Calculated properties

| compound | functional | energy per atom referenced to the R3m structure [meV atom⁻¹] |
|---|---|---|
| B1 silicon carbide | GFN1-xTB (tight binding) | 829.1 |